First-principles data

| Compound | Symmetry | Case | Theory | Remark | Result | observed |
|---|---|---|---|---|---|---|
| CaAu | Cmcm | - | r2SCAN | - | crystallographic density Dx 7.81 g/cm³; energy above the convex hull of competing phases -43 meV/atom; energy of cohesion 3.60 eV atom⁻¹; total density of states (TDOS) at EF 0.63 per eV per atom | - |
| IrY2O6 | P2_1/c, No. 14 | - | r2SCAN | - | calculated minimum direct band gap 0.69 eV | - |
| AlS | R3m, No. 160 | - | r2SCAN | - | E_f -1.02 eV atom⁻¹ | - |
| Al13Mn2 | P-1, No. 2 | (012)-oriented surface | r2SCAN | - | work function φ 4.24 eV | - |
| LiH2AsO4 | Pna2_1, No. 33 | (110)-oriented surface | r2SCAN | - | surface formation energy 0.32 J/m2 | - |
| AlMgH5 | C222_1, No. 20 | (011)-oriented surface | r2SCAN | - | surface formation energy 0.58 J/m2 | - |
| K2CeMnO4 | P2/m | - | r2SCAN+U | not an altermagnet | spin polarisation of the current along its most favourable direction 0.00 %; largest altermagnetic splitting between spin-up and spin-down bands 0.00 eV; average altermagnetic spin splitting 0.000 eV | - |
| AlPt4Fe3 | P4/mmm, No. 123 | (112)-oriented surface | r2SCAN | - | work function φ 4.81 eV | - |
| Nb2ZrC2 | R3m, No. 160 | - | r2SCAN | - | crystallographic density Dx 7.26 g/cm³; energy of cohesion 7.45 eV atom⁻¹; total density of states (TDOS) at EF 0.444 per eV per atom | - |
| Ni2MgHoAs2 | P6_3/mmc, No. 194 | - | r2SCAN | - | E_f -0.85 eV atom⁻¹ | - |
| Y2S3 | Pnma, No. 62 | - | r2SCAN | - | modulus of rigidity (G) 45 GPa; Young modulus 113 GPa | - |
| powellite (MoCaO4) | - | - | r2SCAN+rVV10 | - | B0 90 GPa | bulk modulus 83 GPa |